Q: What does GGA-PBEsol give for Ir$_{4}$CuAl$_{5}$ [P4/mmm]?
A: The mean density of states in a window of roughly ±0.2 eV centred on E$_{F}$ is 0.198 states/eV per atom.

Q: What does GGA-PBEsol give for Pd$_{2}$NiAu (10-10) [R-3m] (t$_{film}$ = 5.6 Å)?
A: The mean density of states in a window of roughly ±0.2 eV centred on E$_{F}$ is 1.374 states/eV per atom, the electron spin polarization in an energy window around E$_{F}$ is -64.28 % and the maximum spin magnetic moment on a single atom is 0.976 μB.

Q: What does GGA-PBEsol give for Sc$_{3}$Cu$_{2}$ (101) [P4/mmm] (t$_{film}$ = 12.6 Å)?
A: The mean density of states in a window of roughly ±0.2 eV centred on E$_{F}$ is 1.105 states/eV per atom.

Task: estimate the r²SCAN result for PdAu$_{2}$In$_{6}$ (001) [Immm] (t$_{film}$ = 6.9 Å).
Answer: mean density of states in a window of roughly ±0.2 eV centred on E$_{F}$ 0.460 states/eV per atom

Task: estimate the r2SCAN+SOC result for La$_{3}$Pt$_{4}$Ge$_{2}$ [C2/m].
Answer: mean density of states in a window of roughly ±0.2 eV centred on E$_{F}$ 0.589 states/eV per atom

Task: estimate the r2SCAN+SOC result for the (11-20) surface of Mo2CSi [P-6m2] (8.9 Å film).
Answer: mean density of states in a window of roughly ±0.2 eV centred on E$_{F}$ 0.489 states/eV per atom

Task: estimate the GGA-PBEsol result for Sc$_{3}$Zr (0001) [P6$_{3}$/mmc] (t$_{film}$ = 5.1 Å).
Answer: mean density of states in a window of roughly ±0.2 eV centred on E$_{F}$ 1.827 states/eV per atom

Task: estimate the optPBE-vdW result for a (001) film of Au$_{2}$Al (≈11 Å thick, Au → Zn substitution at the outermost Au sites).
Answer: mean density of states in a window of roughly ±0.2 eV centred on E$_{F}$ 0.409 states/eV per atom

Q: What does WC give for BaPd$_{4}$Ge$_{4}$ [I4/m]?
A: The mean density of states in a window of roughly ±0.2 eV centred on E$_{F}$ is 0.306 states/eV per atom.

Q: What does r²SCAN give for a (101) film of Ta$_{2}$Al (≈10 Å thick, Al → B substitution at the outermost Al sites)?
A: The mean density of states in a window of roughly ±0.2 eV centred on E$_{F}$ is 0.598 states/eV per atom.

Q: What does GGA-PBEsol give for PdAg$_{8}$ [I4/mmm]?
A: The mean density of states in a window of roughly ±0.2 eV centred on E$_{F}$ is 0.254 states/eV per atom.

Q: What does GGA-PBEsol give for a (010) film of FePd$_{5}$ (≈11 Å thick, Pd → Cu substitution at the outermost Pd sites)?
A: The mean density of states in a window of roughly ±0.2 eV centred on E$_{F}$ is 0.846 states/eV per atom, the electron spin polarization in an energy window around E$_{F}$ is -58.99 % and the maximum spin magnetic moment on a single atom is 3.179 μB.

Q: What does HISS give for Zr$_{3}$NO (0001) [R-3] (t$_{film}$ = 15.6 Å)?
A: The mean density of states in a window of roughly ±0.2 eV centred on E$_{F}$ is 0.353 states/eV per atom.

Task: estimate the MS1 result for a (0001) film of Sc$_{4}$Co$_{2}$Au (thickness: approx. 14 Å, indexing: ordered cell, substitution: Y for outermost Sc).
Answer: mean density of states in a window of roughly ±0.2 eV centred on E$_{F}$ 0.603 states/eV per atom

Q: What does HSEsol+SOC give for Sc$_{2}$HfCu (110) [P4/mmm] (t$_{film}$ = 4.4 Å)?
A: The mean density of states in a window of roughly ±0.2 eV centred on E$_{F}$ is 0.814 states/eV per atom.

Q: What does r2SCAN+rVV10 give for TiPtAu (101) [P4/nmm] (t$_{film}$ = 9.3 Å)?
A: The mean density of states in a window of roughly ±0.2 eV centred on E$_{F}$ is 0.645 states/eV per atom.